Compound	Symmetry	Case	Functional	Work function [eV]
Sr4CaSi3	I4/mcm	(001) surface	r2SCAN	3.63